Computed values

With LDA, we obtain for the (010) surface of HfO2 (Pbcn) (11.4 Å film) (remark: doubtful: it includes the strain energy of another functional's geometry) a surface energy σ of 1.70 J m⁻². With PET-OMat-S (machine-learned potential), we obtain for a (10-10) slab of Y3FeAl3Sn2 (P-62m, no. 189) (film thickness 6.2 Å) a surface energy σ of 0.92 J m⁻². Calculations on a (010) slab of ZrGe (Cmcm, no. 63) (film thickness 5.0 Å) with GAM (remark: doubtful: it includes the strain energy of another functional's geometry) yield a surface energy σ of 1.47 J m⁻². Calculations on the (11-20) surface of Li6AsSb (P-6m2) (6.7 Å film) with mBEEF (remark: doubtful: it includes the strain energy of another functional's geometry) yield a surface energy σ of 0.63 J m⁻². With SevenNet-0 (machine-learned potential), we obtain for a (10-10) slab of hexagonal LiIO3 (film thickness 14.0 Å) a surface energy σ of 0.36 J m⁻². Calculations on a (10-10) slab of Zr3RuRh2 (P-3m1, no. 164) (film thickness 11.9 Å) with LDA (remark: doubtful: it includes the strain energy of another functional's geometry) yield a surface energy σ of 2.04 J m⁻². With HSE06, we obtain for a (11-20) slab of AgAl6 (R-3m, no. 166) (film thickness 7.2 Å) (remark: doubtful: it includes the strain energy of another functional's geometry) a surface energy σ of 0.97 J m⁻². With PET-OMat-S (machine-learned potential), we obtain for a (010) slab of VNiGe (Pnma, no. 62) (film thickness 3.6 Å) a surface energy σ of 1.90 J m⁻². Calculations on the (010) surface of Hf3PTe3 (P21/m) (7.6 Å film) with r2SCAN yield a surface energy σ of 0.96 J m⁻². With HSEsol, we obtain for a (0001) slab of Rh2In3 (P-3m1, no. 164) (film thickness 10.9 Å) (remark: doubtful: it includes the strain energy of another functional's geometry) a surface energy σ of 1.15 J m⁻². With WC, we obtain for a (100) slab of Rb4GaI5 (I4, no. 79) (film thickness 5.6 Å) (remark: doubtful: it includes the strain energy of another functional's geometry) a surface energy σ of 0.15 J m⁻². Calculations on a (010) slab of YAu6Al (C2/m, no. 12) (film thickness 8.6 Å) with HSE06 (remark: doubtful: it includes the strain energy of another functional's geometry) yield a surface energy σ of 1.01 J m⁻². Calculations on a (100) slab of Zr2MoN3 (C2/m, no. 12) (film thickness 5.7 Å) with MACE-MPA-0 (machine-learned potential) yield a surface energy σ of 1.78 J m⁻². With HSE06, we obtain for a (11-20) slab of Y3AuZn2 (P-3m1, no. 164) (film thickness 7.5 Å) (remark: doubtful: it includes the strain energy of another functional's geometry) a surface energy σ of 1.13 J m⁻². With HSEsol+SOC, we obtain for the (110) surface of BiSO3F (P21/m) (7.6 Å film) (remark: doubtful: it includes the strain energy of another functional's geometry) a surface energy σ of 0.25 J m⁻². Calculations on a (11-20) slab of AlB2 (P6/mmm, no. 191) (film thickness 6.0 Å) with WC (remark: doubtful: it includes the strain energy of another functional's geometry) yield a surface energy σ of 2.31 J m⁻². With vdW-DF-C09, we obtain for a (001) slab of CuZn2P2O8 (P-1, no. 2) (film thickness 18.4 Å) (remark: doubtful: it includes the strain energy of another functional's geometry) a surface energy σ of 0.69 J m⁻². Calculations on the (001) surface of InGaAl2O6 (C2/c) (10.4 Å film) with PBEsol yield a surface energy σ of 1.10 J m⁻². With r2SCAN+SOC, we obtain for a (001) slab of Zr5Te4 (I4/m, no. 87) (film thickness 3.8 Å) (remark: doubtful: it includes the strain energy of another functional's geometry) a surface energy σ of 1.08 J m⁻². With PBEsol, we obtain for a (010) slab of HfZr3N2 (Amm2, no. 38) (film thickness 11.4 Å) a surface energy σ of 2.29 J m⁻². Calculations on a (010) slab of Cd4HgSeTe4 (Cm, no. 8) (film thickness 6.8 Å) with MACE-MPA-0 (machine-learned potential) yield a surface energy σ of 0.17 J m⁻². Calculations on a (110) slab of Co3Ni2Al5 (P4/mmm, no. 123) (film thickness 8.0 Å) with PBEsol yield a surface energy σ of 2.19 J m⁻². With N12-SX, we obtain for a (10-10) slab of rhombohedral Po (film thickness 9.6 Å) (remark: doubtful: it includes the strain energy of another functional's geometry) a surface energy σ of 0.33 J m⁻². Calculations on a (100) slab of Cu2SiSe3 (Cmc21, no. 36) (film thickness 11.5 Å) with vdW-DF3-opt1 (remark: doubtful: it includes the strain energy of another functional's geometry) yield a surface energy σ of 0.33 J m⁻². With MS-PBEl, we obtain for a (100) slab of YScAs (P4/nmm, no. 129) (film thickness 10.2 Å) (remark: doubtful: it includes the strain energy of another functional's geometry) a surface energy σ of 1.14 J m⁻². With GAM, we obtain for a (010) slab of ZrPd2Si2 (Cmc21, no. 36) (film thickness 22.4 Å) (remark: doubtful: it includes the strain energy of another functional's geometry) a surface energy σ of 1.69 J m⁻². With r2SCAN, we obtain for the (010) surface of Ag2AlTe3 (Cc) (13.3 Å film) a surface energy σ of 0.37 J m⁻². Calculations on the (110) surface of HfRhNiSn (F-43m) (6.7 Å film) with PBEsol yield a surface energy σ of 1.56 J m⁻². With PBEsol, we obtain for a (100) slab of Si4CGe3 (I-42m, no. 121) (film thickness 10.5 Å) a surface energy σ of 1.39 J m⁻². With HSE06, we obtain for the (110) surface of YSc2Ir3 (P4/mmm) (6.8 Å film) (remark: doubtful: it includes the strain energy of another functional's geometry) a surface energy σ of 1.89 J m⁻². With PBEsol, we obtain for a (001) slab of HfTi2V2N5 (I4/mmm, no. 139) (film thickness 10.6 Å) a surface energy σ of 1.34 J m⁻². With HSE06, we obtain for a (0001) slab of CdSb2 (P-3m1, no. 164) (film thickness 21.9 Å) (remark: doubtful: it includes the strain energy of another functional's geometry) a surface energy σ of 0.89 J m⁻².